First-principles data

When TiCo2Zn (Fm-3m) is calculated with r2SCAN, the enthalpy of formation is -0.29 eV atom⁻¹.

When orthorhombic V₂CoGa (Immm, orthorhombic) is calculated with r2SCAN, the enthalpy of formation is -0.23 eV atom⁻¹.